LDA predicts that the (101) surface of AgHfTa (P4/nmm) (film thickness 12.8 Å) has a work function of 4.3 eV.

r2SCAN predicts that the (001) surface of Ca2N2Rh (I4/mmm) (film thickness 18.4 Å) has a work function of 2.5 eV.

GAM gives the (11-20) surface of Ni3Ru5 (P-6m2) (film thickness 5.3 Å) a work function of 4.3 eV.

r2SCAN predicts that a thin (001)-oriented layer of Ga3Mg2Pd2 (thickness ≈ 12 Å, indices referred to the ordered cell, Al substituted for the outermost Ga) has a work function of 3.9 eV.

optB88-vdW predicts that the (010) surface of Co2IrW (Cmcm) (film thickness 8.9 Å) (remark: doubtful) has a work function of 4.7 eV.

PBEsol predicts that the (110) surface of FeLiNbSn (F-43m) (film thickness 6.5 Å) (remark: doubtful) has a work function of 3.7 eV.

HSE06 predicts that the (110) surface of SrCa5Mg4 (P4/mmm) (8.4 Å film) has a work function of 3.0 eV.

r2SCAN predicts that the (001) surface of InNb4Se4Te4 (F-43m) (film thickness 16.5 Å) has a work function of 5.1 eV.

PBEsol gives the (100) surface of SrPdAuSn2 (P4/nmm) (9.3 Å film) a work function of 4.0 eV.

HSE06 predicts that the (100) surface of AgInSn3 (C2/m) (film thickness 9.2 Å) has a work function of 3.9 eV.

r2SCAN gives the (110) surface of Pt3Rh2 (I4/mmm) (film thickness 7.7 Å) a work function of 5.5 eV.

HISS predicts that the (10-10) surface of AsFeMn (P-62m) (film thickness 16.1 Å) has a work function of 4.2 eV.

LDA gives the (100) surface of ytterbium nickel borocarbide (I4/mmm) (film thickness 6.9 Å) a work function of 4.3 eV.

PBEsol predicts that a thin (10-10)-oriented layer of Bi2La3Se (thickness ≈ 12 Å, indices referred to the ordered cell, Sb substituted for the outermost Bi) has a work function of 3.1 eV.

HISS gives the (11-20) surface of AgAu6Sn8 (R-3) (film thickness 8.1 Å) a work function of 4.4 eV.

r2SCAN predicts that a thin (100)-oriented layer of Ni2SnY2 (thickness ≈ 7 Å, indices referred to the ordered cell, Pt substituted for the outermost Ni) has a work function of 3.1 eV.